Calculated properties

We ran r2SCAN with semicore states on an O atom (bonded to 3 Ga at 1.80 to 1.97 Å) in InGaZnO₄ quenched into the amorphous state at 3 K ps⁻¹ (pristine, quenched model 1) (remark: such values missed their lab check; a learned potential made the glass) and found that its ¹⁷O quadrupole coupling C_Q (eQV_zz/h) is 4.90 MHz.